Computed values

Within r2SCAN, an O atom (bonded to 2 Ga and 1 Zn; 2.92 Å from the defect) at an O vacancy holding one H (charge +1; as H on metal; the missing O was bonded to 2 In and 1 Ga; nearest metals Ga at 1.8 Å, In at 2.3 Å, In at 2.4 Å, Ga at 3.3 Å and Zn at 3.4 Å) in low-density non-crystalline InGaZnO4 (mass density 4.75 g/cm³) (remark: not checked against measurements; a learned potential made the glass; without the cell's charged background, about 0.2 eV higher per unit of positive charge; with the core hole its sign may differ) is found to have an O 1s binding energy shift in the initial-state approximation, relative to the O mean in the pristine film of 0.58 eV and an initial-state oxygen 1s core-electron binding energy minus that of the same atom without the defect of -0.04 eV.
The etch step (*Si)SiF3 + F(g) → *Si• + SiF4(g) (F• breaking the last Si-Si back bond; once the site has reacted with 2 HF) on Si(100)-(2×1) slab fully H-capped at the dimers, one H per dimer atom (periodic surface cell, 1.18 nm² in area) was studied in HSE06-D3(BJ)//r2SCAN+rVV10 (remark: not checked against measurements; its electronic state is in doubt), where its ΔE_rxn (separated reactants → adsorbed products, before desorption) equals -4.30 eV and its energy change on desorption of the gaseous product equals 0.32 eV.
Within rev-vdW-DF2, Ti(CH3)Cl3* on TiSi2(131) (C54 phase, Si/Ti termination, cell with a < b < c) (remark: some starts fell apart, so it may be short-lived) is found to have a ZPE change on adsorption of 0.05 eV, a total net Bader charge summed over the adsorbate atoms of -0.80 e, a work function change upon adsorption at one adsorbate per 1.11 nm² of 0.54 eV and a top harmonic vibrational frequency of the adsorbed species of 3022 cm⁻¹.
NBN/Ir(211) was studied in rev-vdW-DF2, where its smallest bond length between N of the adsorbate and Ir of the surface equals 1.98 angstrom, its smallest bond length between B of the adsorbate and Ir of the surface equals 2.20 angstrom and its r_max(N–B), adsorbate-internal bonds equals 1.47 angstrom.
The [011] step on the (100) surface of cubic Al (space group Fm-3m) (obtained from the unreconstructed stepped (7 -1 1) surface with single-layer steps and 9.9 Å terraces) was studied in r2SCAN+rVV10 on rescaled PBEsol geometries (remark: this method missed its lab check; not converged with the slab's thickness or the k-mesh), where its step formation energy E_step per unit cell along the step equals 135 meV and its step line energy equals 47.9 meV/Å.
A titanium interstitial in tetragonal rutile SnO2 was studied in G0W0@r2SCAN + r2SCAN relaxation energies (remark: a lower state may be missing; less sure for a partly filled d or f shell; an unsure finite-size correction; the host's gap may be too narrow; a doubtful quasiparticle; not converged with the cell's size; not checked against measurements), where its (4+/3+) CTL above the VBM equals 2.22 eV.
The reaction [C2H2N3]* + MoO2Cl2 → Cl* + [C2H2N3]MoO2Cl at a full inhibitor layer of 1,2,4-triazole (bound by triazole + NH2* → C2H2N3* + NH3; 3.4 per nm²) on amorphous Si3N4 with 4.3×10¹⁴ cm⁻² NH2 and 4.3×10¹⁴ cm⁻² NH (1.16 nm² surface unit cell, gas-phase pressure of 10 Pa) was studied in transition-state theory on optB88-vdW//r2SCAN+rVV10 (remark: not checked against measurements; an unconfirmed saddle; its edge-sharing tetrahedra may be unusually reactive; one patch of a glass that a learned potential made; the slab has a lower form; with estimated vibrations), where its log10 of the site-normalized net reaction rate in s⁻¹ at 250 °C, with competing channels neglected equals -5.9, its log10 of the site-normalized net reaction rate in s⁻¹ at 400 °C, with competing channels neglected equals -4.7 and its log10 of the site-normalized net reaction rate in s⁻¹ at 550 °C, with competing channels neglected equals -3.9.
Within optB88-vdW//r2SCAN+rVV10, the reaction HfCp2Me2 → Hf(C5H5)2Me* + Me* (HfCp2Me2 = bis(cyclopentadienyl)dimethylhafnium) on amorphous Al2O3 with 7.2 OH/nm² (1.11 nm² of surface per supercell) (remark: not checked against measurements; one patch of a glass that a learned potential made; other bonds change too; the slab has a lower form) is found to have a reaction energy with the products still adsorbed and the surface annealed, referenced to the separated reactants of -1.60 eV.
Within binary-encounter-Bethe (BEB) theory on Hartree-Fock orbitals with an ωB97M-V threshold, gaseous InH(NEtMe) (name: (ethylmethylamido)hydridoindium) (remark: not checked against measurements) is found to have a total cross section for ionization by electron impact at 50 eV of 14.2 Å², a total cross section for ionization by electron impact at 70 eV of 15.0 Å², a total cross section for ionization by electron impact at 100 eV of 14.6 Å², a total cross section for ionization by electron impact at 200 eV of 11.8 Å², a total cross section for ionization by electron impact at 500 eV of 7.03 Å² and a total cross section for ionization by electron impact at 1000 eV of 4.31 Å².
Within HSE06 + Boltzmann transport with a constant mean free path, cubic Co4SnSb12 (space group Im-3) (after r2SCAN structural relaxation) (remark: the same calculation in r2SCAN missed its lab check) is found to have an ordinary low-field Hall coefficient RH at 295 K (negative for electrons) of -3.75 ×10⁻¹⁰ m³/C.
missing O atom near the interface of a SiO2 film on Si(111) (a-SiO2 side, 5.6 Å from interface 2, site with 2 Si nearest neighbors) was studied in HISS (remark: one site in one model; the same calculation in HSE06 missed its lab check), where its effective correlation energy U_eff at charge state +1 equals -2.11 eV.
Lu-substituted wurtzite AlN (41.7% cation-site substitution) (0 GPa, Al28Lu20N48 quasirandom supercell, single configuration) was studied in HSE06 (remark: this method missed its lab check), where its calculated band gap (counting any defect levels) equals 4.0 eV.
An In atom (bonded to 4 O at 2.07 to 2.09 Å) in a-InZnO (In:Zn = 1:3) (non-defective cell, melt-quench realization 1) was studied in r2SCAN (remark: such values missed their lab check, which had only other elements; a learned potential made the glass; the sign means little, as η is near 1), where its nuclear quadrupole interaction constant C_Q(¹¹⁵In) equals 138 MHz and its asymmetry parameter η of the electric field gradient tensor equals 0.94.
Within r2SCAN+rVV10//rev-vdW-DF2, SiBr2 adsorbed on Si-terminated t-MoSi2(112) (remark: the same calculation in rev-vdW-DF2 missed its lab check) is found to have an adsorption energy ΔE_ads (exothermic negative) of -2.57 eV and an E_form (ref. HBr(g), SiH4(g), H2(g)) of -2.52 eV.
the decomposition of chemisorbed or physisorbed Al(CH3)3Cl to surface-bound Al(CH3)3 and Cl on Al/Rh-terminated RhAl(110) was studied in harmonic transition-state theory on optB88-vdW//rev-vdW-DF2 (remark: the same calculation in rev-vdW-DF2 missed its lab check on barriers), where its log10 of the reverse rate constant in s⁻¹ at 300 °C, per site at unit coverages equals 6.7.
Within PBEsol on HSE06 geometries, a magnesium–nitrogen defect pair (Mg_{Hf}–N_{O}) in monoclinic HfO2 (space group P21/c) (charge +2, spin 1/2, on the O site with 3 Hf at a mean 2.08 Å, about C1 symmetry, nucleus: Hf with 7 O at 2.03 to 2.44 Å, 3.51 Å from the atom with the most spin) (remark: the isotropic part lacks core polarization) is found to have a ¹⁷⁷Hf Fermi contact hyperfine interaction of 7.01 MHz and an axial part (A∥ − A_iso)/2 of the ¹⁷⁷Hf hyperfine tensor of 0.91 MHz.
A Ga atom (bonded to 4 O and 1 H; to 5 O without the defect; 2.16 Å from the defect) at interstitial H (charge -1; as H on metal; nearest metals In at 1.8 Å, Ga at 2.2 Å, Zn at 2.3 Å, In at 3.1 Å and In at 3.3 Å) in amorphous In-Ga-Zn-O (In:Ga:Zn = 3:1:2) was studied in r2SCAN (remark: such values missed their lab check; a learned potential made the glass; usually not the lowest form at this charge), where its ⁷¹Ga QCC (C_Q) equals 19.6 MHz and its asymmetry parameter η of the electric field gradient tensor equals 0.57.
Within PBEsol, orthorhombic LaMgRh (space group Pnma) (r²SCAN geometry, b < a < c setting) is found to have a product of bulk resistivity and electron mean free path for current along a, with constant mean free path of 29.3 ×10⁻¹⁶ Ω m², a b-axis ρ₀λ figure of merit in the constant-mean-free-path approximation of 19.4 ×10⁻¹⁶ Ω m², a ρλ along the c axis at constant λ of 42.6 ×10⁻¹⁶ Ω m² and a ρ×λ figure of merit (constant mean free path, from the isotropic average of the conductivity tensor) of 27.4 ×10⁻¹⁶ Ω m².
Be-substituted m-phase Hf0.5Zr0.5O2 (P21/c) with a Be cation fraction of 3.12% and a compensating O-vacancy fraction of 1.56% (0 GPa, Zr16Hf15BeO63 quasirandom supercell, single configuration) was studied in LDA (remark: not checked against measurements), where its direction-averaged optical permittivity equals 5.06.
O at the fcc Cu Σ13 (320)[001] symmetric tilt boundary (A = 0.69 nm² per solute) was studied in PBEsol (remark: the same calculation in r2SCAN missed its lab check), where its segregation energy from interstitial solution in bulk copper to the energetically most favourable site (negative if bound) equals -1.16 eV.
gaseous Mg(EtCp)⁺ (singlet, cation of: (ethylcyclopentadienyl)magnesium) was studied in ωB97X-D3(BJ), where its center-to-ligand d_min(Mg–C) equals 2.191 angstrom and its maximum centre-to-ligand Mg–C distance equals 2.244 angstrom.
Within r2SCAN+rVV10, a free-standing (100) slab of tetragonal (P42/nmc) ZrO2 with 8 cation layers (Miller indices referred to a 3.6 × 3.6 × 5.2 Å cell, 1 HF adsorbed per 37 Å² surface cell on each side) (remark: not checked against measurements) is found to have a distance between cation planes 1 and 2, counting inward from the surface (average of top and bottom faces) of 1.473 angstrom, a distance between cation planes 2 and 3, counting inward from the surface (average of top and bottom faces) of 2.042 angstrom, a distance between cation planes 3 and 4, counting inward from the surface (average of top and bottom faces) of 1.652 angstrom and a distance between cation planes 4 and 5, counting inward from the surface (average of top and bottom faces) of 1.939 angstrom.
Within rev-vdW-DF2, an ordered monolayer of the amine C8H19N (R-NH2 → RNH2*, R = octyl) on bare W(110) surface (molecules packed at 4.04 per nm², 2 to a cell) (remark: this kind of calculation missed its lab check; such tilts were far too large) is found to have an average inclination of the tails to the substrate normal of 47.5 deg.
Within harmonic transition-state theory on r2SCAN+rVV10//rev-vdW-DF2, the reaction MoCp(CO)2(NO)* → MoCp(CO)2* + NO* on Mo(110) precovered with 1.7 (Cp) per nm² (1.75 nm² cell) (remark: the same calculation in rev-vdW-DF2 missed its lab check on clean surfaces' barriers; the barrier may be too high, as the path starts above the reactants' lowest state; may be too fast, as any rise to the separated fragments isn't counted) is found to have a log10 of the unblocked reaction probability per gas-surface encounter at 300 °C (no blocking by the layer) of 0.0.
Within CCSD(T)//ωB97X-D3(BJ), the gas-phase conversion of CuI to Cu(SiH3) via silylation by Si2H6 with release of SiH3I (remark: not checked against measurements; the saddle lies below the separated products; its basis overbinds saddles with such heavy atoms, so the barrier is probably too low) is found to have an enthalpy of the singlet transition state relative to the separated reactants at 298 K of -16.3 kJ mol⁻¹.
Within PBEsol (partly with r2SCAN force constants) + T-matrix and Boltzmann transport, an oxygen interstitial in AlN (charge state -2, free-carrier scattering neglected, defect concentration 1 × 10²⁰ cm⁻³) (remark: the same calculation in r2SCAN missed its lab check on dopants that give free carriers; the defect's scattering is probably a little low) is found to have an in-plane (⊥ c) lattice thermal conductivity at 300 K of 100 W/(m K) and a lattice thermal conductivity along the c axis at 300 K of 102 W/(m K).
The calcium vacancy in cubic Al2Ca (space group Fd-3m) was studied in r2SCAN, where its relaxation volume in a 96-site supercell equals -6.2 Å^3.
the step in which adsorbed N2H4 and adsorbed O react to give adsorbed NH2NH and adsorbed OH on Ru(10-11) was studied in harmonic transition-state theory on optB88-vdW//rev-vdW-DF2 (remark: the same calculation in rev-vdW-DF2 missed its lab check on barriers; the barrier may be too low, as DFT didn't follow the whole path), where its log10 of the forward rate constant in s⁻¹ at 200 °C, per site at unit coverages equals 8.0, its log10 of the forward rate constant in s⁻¹ at 300 °C, per site at unit coverages equals 8.8, its log10 of the forward rate constant in s⁻¹ at 400 °C, per site at unit coverages equals 9.3 and its log10 of the reverse rate constant in s⁻¹ at 300 °C, per site at unit coverages equals 6.4.
Within r2SCAN with HSE06 band edges, a chlorine interstitial in ferroelectric LiTaO3 (space group R3c) (remark: a lower state may be missing; the host's gap is unsure; the guest may have taken a host atom's site) is found to have a (+/−) CTL above the VBM of 2.64 eV and a (+/−) CTL below the CBM of 2.79 eV.
interstitial C near the interface of SiO2 on 4H-SiC(1-100) (0.2 Å into the 4H-SiC from interface 1, bonded to 1 C + 1 O at charge +2, bonded to 1 C + 1 O + 1 Si at charge -4, Fermi level at the VBM of 4H-SiC, against graphite) was studied in r2SCAN (remark: one site in one model; includes a wider rearrangement of the stack; probably a metastable form; its depth differs with its charge; not checked against measurements), where its formation energy of the +1 charge state equals 1.21 eV.
Hafnium substituting for beryllium in wurtzite BeO was studied in DD-RSH-CAM, where its spectral width of the emission at T = 300 K (h⁺ capture, initial q = +1) equals 0.86 eV.
The reaction WF6 → WF5* + F* at a full inhibitor layer of acetylacetone (enol) (bound by Hacac → C5H7O2* + ½ H2; 3.4 per nm²) on bare TiN(100) (1.78 nm² cell) was studied in r2SCAN+rVV10 (remark: not checked against measurements), where its ΔETS (vs. separated reactants) equals 0.69 eV and its shift of the transition-state energy by the inhibitor, inhibited less uninhibited surface, each at its best site equals 3.81 eV.